DFT-PBEsol run on scandium cobalt silicide Sc₂Co₃Si (P6₃/mmc), (10-10)-oriented surface, film 12.9 angstroms in thickness finished: computed energy band gap = 0.00 eV
PBE0 run on NaLaHf2O6 (Imm2), neutral La-on-Hf antisite, 30-atom cell finished: computed largest energy gap near the Fermi level = 3.557 eV, computed ε(lowest unoccupied) − ε(highest occupied) = 2.626 eV, M_tot per cell = 1 Bohr magnetons, largest local magnetic moment (spin contribution) = 0.541 Bohr magnetons
HISS run on Rh-Pd-Zn compound RhPd₄Zn₅ (P4/mmm), (101)-oriented surface, film 8.9 angstroms in thickness (remark: doubtful: it includes the strain energy of another functional's geometry) finished: surface energy = 1.80 J m⁻²
DFT-HSE06 run on BiSrBaSbO₆ (R3), La dopant on a Ba site, 1-in-4 replacement finished: substitution energy E_sub = 0.02 eV